Calculations on the band of the Si-O stretch of O bonded to Hf and Si (mixed with the Hf-O stretch of O bonded to Hf and Si; one mode per cell) at the reacting site after the step O-HfCl3* + H2S → O-HfCl2(SH)* + HCl (earlier: HfCl4 binds at O-H and loses Cl as HCl) on α-cristobalite SiO2(101) with a single-silanol density of 4.9 nm⁻² (1.6 nm² cell) with DFT (PBEsol) (remark: such values missed their lab check in r2SCAN+rVV10; the product may have lower forms) yield a vibrational frequency in the harmonic approximation of 1008 cm^-1.